Computed values

formula  space group  functional  result
Cl3 O1 Re1  P2/m  r2SCAN  largest atomic moment 0.36 μB; magnetisation 0.00 T; lead of parallel spins over the best other order -3 meV per magnetic atom
Cr1 Mn2 N5 Ti2  Cm  r2SCAN+rVV10  largest atomic moment 3.44 μB; magnetisation 0.00 T; lead of parallel spins over the best other order -266 meV per magnetic atom
Fe6 Ge2 Sc1 Sn2  R-3m  r2SCAN  largest atomic moment 2.69 μB; magnetisation 0.00 T; size of the spin polarisation at Fermi level 0.0 %; lead of parallel spins over the best other order -30 meV per magnetic atom
Na3GdO3  P-31m  r2SCAN  largest atomic moment 6.88 μB; magnetisation 0.00 T; lead of parallel spins over the best other order -3 meV per magnetic atom
LiCuNiF5  C2/c  r2SCAN+U  largest atomic moment 1.74 μB; magnetisation 0.00 T; lead of parallel spins over the best other order -4 meV per magnetic atom
Fe1 P1 Pd1  Pnma  r2SCAN  largest atomic moment 1.52 μB; magnetisation 0.00 T; size of the spin polarisation at Fermi level 0.0 %; lead of parallel spins over the best other order -19 meV per magnetic atom
H1 Li1 Rh1  P4/mmm  r2SCAN  largest atomic moment 0.18 μB; magnetisation 0.09 T; size of the spin polarisation at Fermi level 48 %; lead of parallel spins over the best other order 2.3 meV per magnetic atom
Fe2 Ir1 Rh1  Fm-3m  r2SCAN  largest atomic moment 3.39 μB; magnetisation 0.00 T; size of the spin polarisation at Fermi level 0.0 %; lead of parallel spins over the best other order -42 meV per magnetic atom
TlOs(SO4)2  C2/m  r2SCAN  largest atomic moment 0.53 μB; magnetisation 0.00 T; lead of parallel spins over the best other order -19 meV per magnetic atom
Cu1 F6 Fe1  P42/n  r2SCAN+U  largest atomic moment 3.99 μB; magnetisation 0.35 T; lead of parallel spins over the best other order 75 meV per magnetic atom
Cs2 Fe1 Sb1 Se5  C2/m  r2SCAN+rVV10  largest atomic moment 3.45 μB; magnetisation 0.00 T
Cs2 Mn1 Se2  Ibam  r2SCAN  largest atomic moment 4.23 μB; magnetisation 0.00 T; lead of parallel spins over the best other order -115 meV per magnetic atom